| compound | symmetry | case | theory | energy of substitution [eV] |
|---|---|---|---|---|
| Ta₄NiAl | P4/mcc | point defect Ga_Al, 1/4 substitution | r2SCAN | -0.37 |